[r2SCANh] CoGa2O4 (space group Fd-3m): magnetic moment = 0.00 μB per atom
[r2SCAN meta-GGA] Al16Ti7OsO40 (space group Fmm2) (remark: the magnetic order is undecided): magnetic moment = 0.03 μB per atom
[r2SCAN meta-GGA] Hf4BN3 (space group Pm-3m): magnetic moment = 0.00 μB per atom
[r2SCANh] Ba16NbP7O24N8 (space group Cm): magnetic moment = 0.00 μB per atom
[r2SCAN+rVV10] Nb4AlC2 (space group Cmcm): magnetic moment = 0.00 μB per atom
[r2SCAN+rVV10] SrIrBe (space group P4/nmm): magnetic moment = 0.00 μB per atom
[r2SCAN+rVV10] Mg4VO5 (space group R-3m): magnetic moment = 0.00 μB per atom
[r2SCAN meta-GGA] SrGaSiH (space group P3m1): magnetic moment = 0.00 μB per atom
[r2SCAN meta-GGA] TiAsTe (space group Immm): magnetic moment = 0.00 μB per atom
[DFT (PBEsol)] Cu6ZnGe (space group P-6m2): magnetic moment = 0.00 μB per atom
[r2SCAN+rVV10] ordered In0.75Al0.25As (space group I-42m): magnetic moment = 0.00 μB per atom
[HSE06+D3] Cu2SnSe2S (space group Cmc2_1): magnetic moment = 0.00 μB per atom
[r2SCAN+rVV10] Zn3MoN4 (space group Pmn21): magnetic moment = 0.00 μB per atom
[r2SCAN+rVV10] RuNbO4 (space group Cmmm): magnetic moment = 0.00 μB per atom
[DFT (PBEsol)] RuPt15Si8 (space group F-43m): magnetic moment = 0.00 μB per atom
[r2SCAN meta-GGA] Zr2V3Si4 (space group Pnma): magnetic moment = 0.00 μB per atom
[r2SCANh] Na4MgSi2Se6 (space group C2): magnetic moment = 0.00 μB per atom
[r2SCAN meta-GGA] Sc3MoN4 (space group C2/m): magnetic moment = 0.00 μB per atom
[r2SCAN+rVV10] Sc8As4Se3 (space group C2/m): magnetic moment = 0.00 μB per atom
[r2SCAN meta-GGA] SrAu3In3 (space group Pmmn): magnetic moment = 0.00 μB per atom
[r2SCAN meta-GGA] Al7VSi8O28 (space group P1) (remark: the magnetic order is undecided): magnetic moment = 0.05 μB per atom
[r2SCAN+rVV10] LaCdAsO (space group P4/nmm): magnetic moment = 0.00 μB per atom
[r2SCAN+rVV10] Ca2ScO3 (space group Immm): magnetic moment = 0.00 μB per atom
[r2SCAN+rVV10] Mg5Rh3 (space group P4/mmm): magnetic moment = 0.00 μB per atom
[DFT (PBEsol)] NbCrSi (space group P-62m): magnetic moment = 0.00 μB per atom
[r2SCAN meta-GGA] CaCu2Ge2 (space group I4/mmm): magnetic moment = 0.00 μB per atom
[rev-vdW-DF2] ordered GaTe0.5S0.5 (space group P3m1): magnetic moment = 0.00 μB per atom
[r2SCAN meta-GGA] ScAsO3 (space group Pnma): magnetic moment = 0.00 μB per atom
[HSE06 hybrid DFT] Mg8Mn3O11 (space group R-3m): magnetic moment = 0.00 μB per atom
[HSEsol] InGa3As4 (space group P-43m): magnetic moment = 0.00 μB per atom
[r2SCANh] anosovite-type Ta3N5: magnetic moment = 0.00 μB per atom
[r2SCAN meta-GGA] Zr2Ni2Si3 (space group Cmcm): magnetic moment = 0.00 μB per atom